Calculated properties

| formula | space group | case | functional | remark | result |
|---|---|---|---|---|---|
| H atom loss from gaseous TaH₂Cl to form TaHCl | - | - | PBE0-D3(BJ)//ωB97X-D3(BJ) | not checked against measurements; a ground state's spin is unsure | dissociation energy at 0 K 3.12 eV |
| gas-phase reaction RuOF → RuF + O | - | - | PBE0-D3(BJ) | not checked against measurements; a ground state's spin is unsure; spin-orbit coupling is treated only roughly | reaction enthalpy at 298 K 492.0 kJ/mol; molar reaction entropy at 298 K, 1 bar 121 J/(mol K) |
| Si(100)-(2×1):Cl with one Cl on each dimer atom | - | etch step (*Si)2SiCl2 + Cl2(g) → (*Si)SiCl3 + *SiCl (Cl2 breaking the Si-Si back bond; once the site has reacted with 1 Cl2), 1.18 nm² surface cell | r²SCAN+rVV10 | not checked against measurements; includes the strain of a crowded layer | binding energy of the reactant on the surface before reaction (negative if bound) -0.22 eV; product energy with respect to the separated reactants -2.76 eV |
| TiN(111) fully covered by NH groups sitting where the next N atoms would be | - | reaction N-H* + MoO2Cl2 → N-MoOCl2(OH)*, 0.93 nm² supercell | optB88-vdW//r²SCAN+rVV10 | not checked against measurements | reaction energy before product desorption, relative to the separated reactants, with the surface annealed -1.24 eV |
| Ir(111) with an adlayer of B atoms | - | surface cell area 1.03 nm² | RPBE//rev-vdW-DF2 | - | adlayer formation energy per adsorbate at 1.0/nm², with gaseous BH₃ and H₂ as reference states -1.15 eV; adlayer formation energy per adsorbate at 3.9/nm², with gaseous BH₃ and H₂ as reference states -1.07 eV; adlayer formation energy per adsorbate at 7.8/nm², with gaseous BH₃ and H₂ as reference states -1.00 eV; adlayer formation energy per adsorbate at 9.7/nm², with gaseous BH₃ and H₂ as reference states -0.98 eV; adlayer formation energy per adsorbate at 11.6/nm², with gaseous BH₃ and H₂ as reference states -0.99 eV; adlayer formation energy per adsorbate at 23.3/nm², with gaseous BH₃ and H₂ as reference states -0.89 eV |
| monoclinic hafnium dioxide | No. 14 | Hᵢ–Si_Hf complex, C1 geometry, q = +1 | PBEsol at r²SCAN's lattice | - | bond length r(H–O) in the defect centre 1.007 Å; H...O separation between the hydrogen of the defect and the closest acceptor it points towards 1.694 Å; mean Si–O distance (defect Si to 3 O neighbours) 1.653 Å |
| perovskite NaTaO3 | - | (001) film at -3% biaxial strain, space group Pna21, pseudocubic axes a ≤ b | GGA-PBEsol | the same calculation in r2SCAN+rVV10 missed its lab check; the cell is polar, so this may be a frozen ferroelectric's response; r2SCAN+rVV10 missed a lab check of how strain shifts anatase's soft mode; the soft mode is very sensitive to the pseudopotentials | ω_soft (E ∥ a) 102 1/cm; polar soft-mode frequency ω_SM along b 102 1/cm; c-axis soft-mode frequency 74 1/cm; soft-mode fraction of the ionic dielectric constant along a 0.26; relative weight of the soft mode in the phonon part of the permittivity (E ∥ b) 0.26; relative weight of the soft mode in the phonon part of the permittivity (E ∥ c) 0.24 |
| a parallel bilayer of MoS2 with its upper layer shifted 1/6 of the cell's long diagonal from AbA AbA stacking | - | at +1% biaxial strain, sites lettered from the bottom, anions in capitals, AbA BcB is at 1/3 | r²SCAN+rVV10 | not checked against measurements | ΔE relative to AbA BcB stacking 44.96 meV per unit cell; interlayer spacing d (between the facing atomic planes) 3.454 Å; potential step ΔV (upper minus lower vacuum) -9.1 mV |
| aqueous cleavage of the Si-H bond of SiH(SiH3)2-H (a cluster model of silicon) by acid hydrolysis with H3O⁺ | - | 3 extra explicit H2O, [etchant] = 1 M, direct route, no adduct | PBE0-D3(BJ)/SMD//B3LYP-D4 | this method missed its lab check; probably too high, as the hydronium must stay beside the bond | Gibbs free energy of association of the separated reactants into the reactant complex at 25 °C 31.5 kJ/mol; transition-state Gibbs energy with respect to the separated reactants at 25 °C (Si-O bond forming, Si-H bond breaking, 2 hydrogen transfers) 133.5 kJ/mol; G_rel of the product complex (25 °C, reference: infinitely separated reactants) 5.0 kJ/mol |
| gas-phase reaction SnMe3(NEt2) → SnMe2(NEt2) + Me | - | - | CCSD(T)//PBE0-D3(BJ) | - | DH_298 (bond dissociation enthalpy) 281.0 kJ/mol |
| clean alpha-Al₂O₃ (0001) | - | ordered monolayer of the sulfonic acid C12H26O3S (R-SO3H → RSO3* + H*, R = dodecyl, H* on a surface anion), packing density 5.11 molecules/nm², 1 per supercell | rev-vdW-DF2 | this kind of calculation missed its lab check; such tilts were far too large | chain tilt with respect to the substrate normal 32 deg |
| OH-terminated m-ZrO₂(1̄11) (4.5 bridging OH nm⁻²) | - | surface Zr atom (bonded to 7 O, and to N of the adsorbate; 1.2 Å below the adsorbate-free surface's top heavy atom) beside the adsorbed product of the step O-H* + SiH2(NEt2)2 → O-SiH2(NEt2)* + HNEt2, coverage = 0.75/nm2 | r²SCAN ΔSCF on r²SCAN+rVV10 geometries | its lab check passed, but had no case like this; the product may have lower forms; less sure for a transition metal in a compound | Zr 3d5/2 relative binding energy (substrate line set to zero) 0.39 eV; Zr 3d5/2 CLS in the initial-state approximation, relative to the substrate peak 0.48 eV; final-state (screening) contribution to the Zr 3d5/2 binding energy shift from the substrate line -0.09 eV |
| Rh | Fm-3m | Ru on Rh's site at the 1/2⟨110⟩ 60° dislocation, Burgers vector 1/2⟨110⟩, line along ⟨110⟩, glide plane (111), one defect per 8.0 Å of line | GGA-PBEsol | - | nearest-neighbor distance of Ru at the dislocation core 2.58 Å; Löwdin charge on Ru at the dislocation core 0.18 e; lowest-energy site to core center distance 5.4 Å; percentage excess in Voronoi volume at its preferred site in the pristine core -3.2 % |
| gaseous Si3Cl8⁻ | - | doublet, anion of: octachlorotrisilane | ωB97X-D3(BJ) | - | shortest Si–Cl bond length 2.073 Å; longest Si–Cl bond distance 2.103 Å; bonded Si–Si distance 2.359 Å |
| amorphous In-Ga-Zn-O (In:Ga:Zn = 1:2:1) | - | Ga atom (bonded to 4 O; 2.38 Å from the defect) at an O vacancy (charge 0; the missing O was bonded to 3 Ga; nearest metals Ga at 1.6 Å, Ga at 1.6 Å, Ga at 2.4 Å, Ga at 3.2 Å and Zn at 3.4 Å) | r²SCAN | such values missed their lab check; a learned potential made the glass | NQCC C_Q for Ga-71 21.1 MHz; η_Q 0.69 |
| C at a subsurface interstitial site of Si-terminated PtSi(011) | - | axes b < a < c, 1.3 C atoms/nm², most stable site up to 2.37 Å deep | RPBE on rescaled rev-vdW-DF2 geometries | the same calculation in rev-vdW-DF2 missed its lab check on pure metals; a host atom moved far off its site | reaction energy for CH₄(g) → C(absorbed) + 2 H₂(g) (negative if exothermic) 4.31 eV; ΔE relative to on-surface C 0.73 eV |
| CuAl2 | I4/mcm | free-standing 1.84 nm thick (110) film, 17 atomic layers, both faces Al-terminated and cut 1.35 Å above the next Al layer, 300 K, current along [001], by projection on atomic spheres | r²SCAN | - | G_layer/G_total (ballistic, layer 1 from the top, Al) 5.7 %; G_layer/G_total (ballistic, layer 2 from the top, Al) 2.5 %; G_layer/G_total (ballistic, layer 3 from the top, Cu) 13.0 %; G_layer/G_total (ballistic, layer 4 from the top, Al) 2.3 %; G_layer/G_total (ballistic, layer 5 from the top, Al) 5.5 %; G_layer/G_total (ballistic, layer 6 from the top, Al) 2.8 % |
| scandium trialuminide (Al₃Sc) | No. 221 | Al-site Si at the (111) superlattice intrinsic stacking fault, fault vector 1/3[1̄1̄2] | r²SCAN | - | Bader charge of Si at the site nearest the fault plane -2.00 e; nearest-neighbor distance of Si on the site nearest the fault plane 2.627 Å; silicon Bader net charge away from the fault (bulk-like site) -1.60 e; d_NN(Si) far from the fault 2.826 Å; relaxation volume far from the fault -3.7 Å^3 |
| oxygen vacancy containing a single hydrogen atom, low-density amorphous InGaZnO₄, 5.53 g/cc | - | - | HSE | a learned potential made the glass; not checked against measurements | std. dev. of ΔE_r per H over sites, vacancy filled from H₂ gas, charge 0 when empty and +1 when filled, Fermi level at the conduction band minimum 0.41 eV; std. dev. of ΔE_r per H over sites, vacancy filled from H₂ gas, charge +2 when empty and +1 when filled, Fermi level at the conduction band minimum 0.43 eV |
| bare W(110) surface | - | N atom (bonded to H and 2 Si, and to W of the surface) of intact adsorbed SiMe3(NHSiMe3), coverage = 0.88/nm2 | r²SCAN ΔSCF on r²SCAN+rVV10 geometries | its lab check passed, but had no case like this; at best metastable, as a reacted form is lower | E_B(N 1s) (E_F = 0, calibrated to one experimental line) 398.49 eV |
| interstitial H atom close to the interface of HfO₂/SiO₂ with Si₀.₇₅Ge₀.₂₅(001) pseudomorphically strained to Si | - | 0.7 Å into the amorphous SiO2 from interface 4, the lower (001) face of Si0.75Ge0.25 against SiO2, bonded to 1 O at charge +1, bonded to 1 Si at charge -1 | TASK | one site in one model; one charge is only metastable; the defect moves or rebonds away from this site; not converged with the cell's size; its depth differs with its charge; the same calculation in HSE06 missed its lab check | ε(0/-1) − E_VBM, Si₀.₇₅Ge₀.₂₅ -1.09 eV |
| amorphous ternary oxide containing indium and gallium in a mole ratio of 1 to 2 | - | In atom (neighbours O at 2.04, 2.07, 2.07 and 2.13 Å; nearest metal Ga at 3.23 Å; 4.82 Å from the defect) at an O vacancy holding two H (charge +1; as two H on metals; the missing O was bonded to 1 In and 2 Ga; nearest metals Ga at 1.8 Å, In at 2.4 Å, In at 3.1 Å, Ga at 3.3 Å and Ga at 3.4 Å) | r²SCAN | a learned potential made the glass; this form is never the stable one in HSE06 | integrated s spin density within the atom's PAW sphere 0.001 electrons; p spin population ρ_p inside the atom's PAW sphere 0.001 electrons; d component of the site-projected spin magnetisation (PAW sphere) 0.000 electrons |
| amorphous ternary oxide containing indium and gallium in a mole ratio of 3 to 1 | - | In atom (bonded to 6 O; 3.59 Å from the defect) at an O vacancy holding two H (charge 0; as two H on metals; the missing O was bonded to 1 In and 2 Ga; nearest metals Ga at 1.8 Å, In at 2.2 Å, Ga at 2.5 Å, Ga at 2.9 Å and Ga at 3.5 Å) | r²SCAN | such values missed their lab check, which had only other elements; a learned potential made the glass | quadrupole coupling constant C_Q of ¹¹⁵In 224 MHz; η_Q 0.87 |
| α-quartz silicon dioxide | No. 154 | point defect Cd_Si, spin magnetic moments of 1 and 0 μB in charge states +1 and 0, respectively | HSE | it has rearranged away from the named sites; the same atoms are lower as another defect | E(+/0) - E_VBM 1.38 eV; E_CBM - E(+/0) 6.44 eV |
| oxygen vacancy in amorphous mixed Ga–Zn oxide, metal ratio Ga:Zn = 1:5 | - | 150-atom cell, configuration 7, Fermi energy at the conduction band edge, ½O₂ reference | HISS | a learned potential made the glass; not checked against measurements; corrected for the glass's own relaxation | formation plus migration energy for long-range diffusion, from the lowest-energy site, charge state +2 4.94 eV |
| clean β-Si₃N₄(0001) slab | - | N atom (bonded to H and 2 C, and to Si of the surface; donating an H bond to N) of intact adsorbed HNMe2, coverage = 0.67/nm2 | r²SCAN ΔSCF on r²SCAN+rVV10 geometries | not checked against measurements; the surface is metastable, as it has a lower form | core-level N 1s binding-energy shift (relative to N bonded to H and 2 C in gaseous HNMe2) 1.40 eV; initial-state part of the N 1s shift (relative to N bonded to H and 2 C in gaseous HNMe2) 3.30 eV; final-state (screening) part of the N 1s shift (relative to N bonded to H and 2 C in gaseous HNMe2) -1.90 eV |
| MgO | Fm-3m | Ga on Mg's site, charge +1 | PBEsol (partly with r²SCAN force constants) + T-matrix | not checked against measurements; the defect's scattering is probably a little low; a weak resonance can come from the cell's size | resonance frequency for phonon scattering 5.5 THz |
| the reaction ZnCl* + H* → Zn* + HCl* on Mo(110) | - | - | optB88-vdW//rev-vdW-DF2 | this method puts whole depositions too far uphill | surface reaction energy ΔE, each adsorbate in its own cell 1.87 eV |
| dissociation of adsorbed cyclo[CH₂CH₂CH₂CH₂CH] into cyclo[CH₂CH₂CH₂CHCH]* and H* on Al/Rh-terminated RhAl(110) | - | - | harmonic transition-state theory on RPBE//rev-vdW-DF2 | - | log10 of the forward rate coefficient in s⁻¹ at 200 °C 9.6; log10 of the forward rate coefficient in s⁻¹ at 300 °C 10.2; log10 of the forward rate coefficient in s⁻¹ at 400 °C 10.6; log10(k_rev/s⁻¹) at 300 °C, per site at unit coverages 4.8 |
| amorphous In-Ga-Zn-O (In:Ga:Zn = 1:1:2) | - | In atom (neighbours O at 2.08, 2.09, 2.15 and 2.17 Å; nearest metal Zn at 3.35 Å; 2.25 Å from the defect) at an O vacancy (charge +1; the missing O was bonded to 2 In and 2 Zn; nearest metals Zn at 1.7 Å, In at 2.3 Å, In at 2.8 Å, Zn at 3.1 Å and Ga at 3.1 Å) | r²SCAN | not checked against measurements; a learned potential made the glass; it may ionize in a larger cell; this method's Ga and In couplings were 30 to 70% too small in two measured radicals; the isotropic part lacks core polarization; this form is never the stable one in HSE06 | ¹¹⁵In Fermi contact hyperfine coupling 151 MHz; ¹¹⁵In A-tensor principal value (smallest by absolute value) 149 MHz; middle eigenvalue of the In-115 hyperfine matrix (ordered by magnitude) 150 MHz; principal value of A(¹¹⁵In) with the largest magnitude 155 MHz |
| gaseous Te(iPr)Cl | - | name: chloro(isopropyl)tellurium | ωB97M-V//ωB97X-D3(BJ) | - | E(cation, optimized) − E(cation, neutral geometry) -0.08 eV; E(anion//anion) − E(anion//neutral) -1.15 eV |
| cobalt monoaluminide (CoAl) | No. 221 | V_Co–C complex, 1 Co and 4 Al around C, counting Co vacancy formation relative to pure Co, C chemical potential set by diamond | RPBE on rescaled r²SCAN geometries | not checked against measurements; run without spin, though r2SCAN would give the crystal moments | solution energy E_sol excluding zero-point energy 3.98 eV |